Within HISS, LaPdGe2Si (space group I4mm) (+2% biaxial strain in the (100) plane, other dimensions held) (remark: doubtful) is found to have a strain energy Es of 11.39 meV per atom.
potassium cyanide (space group Pmmn, No. 59) (+4.5% shear deformation between [001] and [100]) was studied in DFT-r2SCAN, where its strain energy Es equals 0.639 meV per atom and its shearing stress equals 0.219 GPa.
zinc-blende magnesium telluride (+2% uniaxial strain parallel to [001]) was studied in DFT (LDA), where its strain energy Es equals 0.983 meV per atom and its stress along the uniaxial loading direction (positive for tension) equals 0.492 GPa.
Ca₂Pd₃Si (space group R-3m, No. 166) ((11-20)-plane biaxial strain: +2%) was studied in PET-OMat-S (machine-learned potential), where its strain energy Es equals 7.723 meV per atom and its average in-plane normal stress (+ tensile, − compressive) equals 3.216 GPa.
Within Tersoff (force field), zinc-blende Si₀.₅Ge₀.₅ (space group F-43m, No. 216) ((111) plane strained biaxially by +1.5%, remaining dimensions unchanged) is found to have a strain energy Es of 6.321 meV per atom and an average in-plane normal stress (+ tensile, − compressive) of 3.072 GPa.
AgIn₂PSe₂ (space group I-4m2, No. 119) ((001)-plane biaxial strain: -1%) was studied in PET-MAD-S 1.6 (machine-learned potential), where its strain energy Es equals 0.955 meV per atom and its average in-plane normal stress (+ tensile, − compressive) equals -0.574 GPa.
Within MS-PBEl, tetragonal SiS2 (space group I-42d) (+0.8% biaxial strain in the (001) plane) is found to have a strain energy Es of 0.194 meV per atom and an average in-plane normal stress (+ tensile, − compressive) of 0.214 GPa.
barium zinc oxide (space group P3₁21, No. 152) (-2% uniaxial strain parallel to [1-100]) was studied in DFT-PBEsol, where its strain energy Es equals 1.789 meV per atom and its stress along the uniaxial loading direction (positive for tension) equals -1.733 GPa.
barium fluosilicate (space group R-3m, No. 166) (uniaxial ε_[0001] = +3%, ε⊥ = 0) was studied in DFT (LDA), where its strain energy Es equals 5.099 meV per atom and its stress along the uniaxial loading direction (positive for tension) equals 4.258 GPa.
magnesium carbodiimide (space group P6₃/mmc, No. 194) (+2.25% shear deformation between [1-100] and [0001]) was studied in DFT-PBEsol, where its strain energy Es equals 0.046 meV per atom and its shearing stress equals 0.073 GPa.
TiSnS₄ (space group P3m1, No. 156) ((0001)-plane biaxial strain: -2%) was studied in rVV10, where its strain energy Es equals 8.617 meV per atom and its average in-plane normal stress (+ tensile, − compressive) equals -3.258 GPa.
ordered Ge₀.₃₇₅Si₀.₆₂₅ (space group R3m, No. 160) (-0.8% uniaxial strain parallel to [0001]) was studied in Tersoff (force field), where its strain energy Es equals 0.686 meV per atom and its stress along the uniaxial loading direction (positive for tension) equals -1.311 GPa.
Within PET-MAD-S 1.6 (machine-learned potential), BeGeN2 (space group I-42d) (-0.8% biaxial strain in the (100) plane) is found to have a strain energy Es of 1.275 meV per atom and an average in-plane normal stress (+ tensile, − compressive) of -2.888 GPa.
Rb₅AuI₄ (space group I4/mmm, No. 139) ((001)-plane biaxial strain: +0.5%) was studied in PET-OMat-S (machine-learned potential), where its strain energy Es equals 0.183 meV per atom and its average in-plane normal stress (+ tensile, − compressive) equals 0.113 GPa.
paraelectric barium aluminum oxide (+3% uniaxial strain parallel to [0001]) was studied in MACE-MPA-0 (machine-learned potential), where its strain energy Es equals 7.332 meV per atom and its stress along the uniaxial loading direction (positive for tension) equals 5.011 GPa.
Within PET-OMat-S (machine-learned potential), silicon ditelluride (space group I-42d, No. 122) (+1.6% uniaxial strain parallel to [001]) is found to have a strain energy Es of 0.249 meV per atom and a stress along the uniaxial loading direction (positive for tension) of 0.134 GPa.
15R-zinc monosulfide ((0001)-plane biaxial strain: +4.5%) was studied in r2SCAN+D4, where its strain energy Es equals 36.80 meV per atom and its average in-plane normal stress (+ tensile, − compressive) equals 6.342 GPa.
Within DFT-r2SCAN, HP-clinoenstatite magnesium metasilicate ((001)-plane biaxial strain: -2.25%) is found to have a strain energy Es of 8.277 meV per atom and an average in-plane normal stress (+ tensile, − compressive) of -6.180 GPa.
Mg₆GeO₈ (space group Fm-3m, No. 225) ((001) plane strained biaxially by -4.5%, remaining dimensions unchanged) was studied in DFT-PBEsol, where its strain energy Es equals 52.20 meV per atom and its average in-plane normal stress (+ tensile, − compressive) equals -20.83 GPa.
Al₄C₂SSe (space group I-4, No. 82) (+1.8% shear deformation between [100] and [001]) was studied in TM, where its strain energy Es equals 1.486 meV per atom and its shearing stress equals 1.690 GPa.
Within rev-vdW-DF2, ordered Mg₀.₂₅Cd₀.₇₅S (space group P-43m, No. 215) ((001)-plane biaxial strain: -2.4%) is found to have a strain energy Es of 4.515 meV per atom and an average in-plane normal stress (+ tensile, − compressive) of -1.171 GPa.
gray tin (elemental tin) ((001)-plane biaxial strain: -1.2%) was studied in GFN1-xTB (tight binding), where its strain energy Es equals 1.777 meV per atom and its average in-plane normal stress (+ tensile, − compressive) equals -0.698 GPa.
chalcopyrite silver selenogallate (+2.4% uniaxial strain parallel to [110]) was studied in DFT-PBEsol, where its strain energy Es equals 2.408 meV per atom and its stress along the uniaxial loading direction (positive for tension) equals 1.317 GPa.
ZrSe3 (space group P21/m) (+1.5% biaxial strain in the (001) plane) was studied in rVV10, where its strain energy Es equals 3.854 meV per atom and its average in-plane normal stress (+ tensile, − compressive) equals 1.622 GPa.
Within PET-MAD-S 1.6 (machine-learned potential), ordered Sn₀.₁₂₅Si₀.₈₇₅ (space group P-4m2, No. 115) ((001)-plane biaxial strain: +2.4%) is found to have a strain energy Es of 10.04 meV per atom and an average in-plane normal stress (+ tensile, − compressive) of 3.013 GPa.
ordered ZnS₀.₅Te₀.₅ (space group P3m1, No. 156) (+2% uniaxial strain parallel to [11-20]) was studied in MACE-MPA-0 (machine-learned potential), where its strain energy Es equals 1.561 meV per atom and its stress along the uniaxial loading direction (positive for tension) equals 1.000 GPa.
Within PET-OMAD-S (machine-learned potential), Ti₂Rh (space group I4/mmm, No. 139) ((001)-plane biaxial strain: -2.4%) is found to have a strain energy Es of 11.87 meV per atom and an average in-plane normal stress (+ tensile, − compressive) of -5.154 GPa.
NaGeO₆I (space group P312, No. 149) ((0001)-plane biaxial strain: -2%) was studied in DFT-r2SCAN, where its strain energy Es equals 10.93 meV per atom and its average in-plane normal stress (+ tensile, − compressive) equals -7.175 GPa.
Within r2SCAN+D3(BJ), InGa₅P₃Sb₃ (space group P3m1, No. 156) ((11-20)-plane biaxial strain: -3%) is found to have a strain energy Es of 19.51 meV per atom and an average in-plane normal stress (+ tensile, − compressive) of -3.961 GPa.
B3 zinc monoxide (-0.8% uniaxial strain parallel to [110]) was studied in CHGNet 0.3.0 (machine-learned potential), where its strain energy Es equals 0.234 meV per atom and its stress along the uniaxial loading direction (positive for tension) equals -0.723 GPa.
Within rigid-ion Morse (force field), rhombohedral barium metatitanate (-0.8% uniaxial strain parallel to [1-100]) (remark: doubtful) is found to have a strain energy Es of 0.668 meV per atom and a stress along the uniaxial loading direction (positive for tension) of -2.027 GPa.
Within DFT-r2SCAN, Cd₂ZnTe₃ (space group P3m1, No. 156) ((0001)-plane biaxial strain: +0.5%) is found to have a strain energy Es of 0.392 meV per atom and an average in-plane normal stress (+ tensile, − compressive) of 0.380 GPa.